- titanium monoxide in Pm, no. 6, N_O (site 1 of 9), 1 of 18 replaced: DFT-HSE06 (remark: doubtful: it includes the strain energy of another functional's geometry) ΔE_sub 1.7 eV